Computed values

In<sub>6</sub>WO<sub>12</sub> (R-3, No. 148), uniaxially strained by +1.2% along [0001]
functional: DFT (PBEsol)
computed direct band gap: 2.045 eV

CaLiP (P63/mmc), on the lattice of SrLiP
functional: HSE06 hybrid DFT
computed direct band gap: 2.248 eV

Y2TiNiSi2 (P-4m2)
functional: PET-OMat-S (machine-learned potential)
G<sub>H</sub>: 46.69 GPa
aggregate Young's modulus Y (VRH): 120.7 GPa
C<sub>11</sub>: 149.6 GPa
C<sub>12</sub>: 74.16 GPa
C<sub>13</sub>: 72.16 GPa
C<sub>33</sub>: 139.2 GPa

AgBa<sub>2</sub>Fe<sub>2</sub>N<sub>3</sub> (Cc, No. 9)
functional: SCAN+rVV10
largest on-site spin moment: 2.935 μB